First-principles data

## TiSi2 on top of Si(111), with interfacial Pt
DFT-r2SCAN results
areal energy density of the interface: 0.83 J/m^2

## ZrCu5 on top of Si(001)
DFT-r2SCAN results
areal energy density of the interface: 0.42 J/m^2